| crystal | case | method | remark | result |
|---|---|---|---|---|
| h-BN | O-for-N substitution (O_N) | DD-RSH-CAM | - | nearest-neighbour distance d_NN of O (neighbour: B), charge 0 1.44 Å; O off-site displacement, q = 0 0.16 Å; nearest-neighbour distance d_NN of O (neighbour: B), charge -1 1.41 Å; O off-site displacement, q = -1 0.33 Å |
| a-SiO2 with a surface OH coverage of 4.1 per nm² | reaction O-[C3H9Si]* + Ta(NMe2)5 → O-Ta(NMe2)4* + [C3H9Si]NMe2 (Ta(NMe2)5 = pentakis(dimethylamido)tantalum) at a full inhibitor layer of (dimethylamino)trimethylsilane (bound by SiMe3(NMe2) + H* → SiC3H9* + C2H7N; 2.8 per nm²), less one molecule per cell,, lateral cell area 1.45 nm², under 10 Pa of gas | transition-state theory on r2SCAN+rVV10 | not checked against measurements; a higher saddle may lie on the way; one patch of a glass that a learned potential made; the slab has a lower form; with estimated vibrations | log10 of the net rate per site in s⁻¹ at 150 °C, ignoring competing reactions -32.3; log10 of the net rate per site in s⁻¹ at 250 °C, ignoring competing reactions -27.0; log10 of the net rate per site in s⁻¹ at 350 °C, ignoring competing reactions -23.4 |